Computed values

At the PET-OMAD-S (machine-learned potential) level, Ge₂HfTa₂Ti (space group P4mm) shows a volume per atom of 17.4 Å³ per atom.

According to LAK, zinc-blende BeSe (space group F-43m) (-2.4% biaxial strain in the (111) plane) has a volume per atom of 16.9 Å³ per atom.